DFT results

compound  space group  system  functional  remark  result
unsupported 8-cation-layer HfO2 (112) slab cleaved from the tetragonal P42/nmc phase  -  indexing cell: 3.6 × 3.6 × 5.2 Å, surface substitution: O → 2 F, count on each face: 1 per 36 Å² cell  LDA on r2SCAN+rVV10 geometries  not checked against measurements  energy of the crystal that it was cut from relative to the bulk monoclinic (P21/c) phase 114.6 meV per cation
Al  Fm-3m  F-O pair (F off-centre on a vacant Al site and interstitial O), supercell of 108 sites, d(F–O) = 2.67 Å, no host neighbors in common, CN(F–Al) = 3, CN(O–Al) = 3  r2SCAN  not checked against measurements; may include binding to the vacancy beside F; the interaction reaches far, so further shells and periodic images may matter  binding energy (positive if they attract) 0.278 eV
Ru(0001) surface with a 1/4 ML p(2×2) oxygen adlayer in hcp hollow sites  -  surface Ru atom (bonded to O and 9 Ru, and to Si of the adsorbate; 1.2 Å below the adsorbate-free surface's top heavy atom; one of 2 alike) beside reacted Si2Cl6 (split into Cl4Si2 (on O and Ru) and 2 × Cl (on Ru)), coverage = 0.99/nm2  RPBE ΔSCF on r2SCAN+rVV10 geometries  its lab check passed, but had no case like this; other products may be lower  core-level Ru 3d5/2 binding energy (from the Fermi level, calibrated to one measured line) 279.76 eV; core-level Ru 3d5/2 binding-energy shift (relative to the substrate's own line) -0.23 eV
Al(dmap)I2 adsorbed on Al-terminated θ-CuAl2(001)  -  dmap: 1-dimethylamino-2-propoxide  rev-vdW-DF2  some starts fell apart, so it may be short-lived  Al-N bond length within the adsorbate 2.10 Å; longest C-N bond length within the adsorbate 1.49 Å; longest Al-I bond length within the adsorbate 3.04 Å